First-principles data

HfTcSb (F-43m)
functional: DFT-r2SCAN
net spin moment: 0.00 μB/atom